Task: estimate the rev-vdW-DF2 result for the surface reaction IrH(CO)2_ads → Ir(CO)2_ads + H_ads on single-crystal Ir(111).
Answer: Ir-H separation at the saddle point for the dissociating bond 2.36 Å, ν_imag of the transition state (magnitude, slab frozen) 41 cm^-1, Q_ads^TS (Bader, net) -0.14 e and ZPVE correction to the forward barrier height -0.06 eV